reidite (zirconium silicate), Al_Si center
functional: r2SCAN with HSE06 band edges
unpaired electrons (charge +1): 0.00
unpaired electrons (charge 0): 1
unpaired electrons (charge -1): 0.00

α-zirconium (P63/mmc), Cu at infinite dilution
functional: r2SCAN
remark: it replaces Zr
heat of solution from its element: 0.52 eV
heat of solution at saturation: 0.91 eV
change of volume: -13.2 Å³ per solute atom
strongest binding with a neighbouring vacancy: 0.09 eV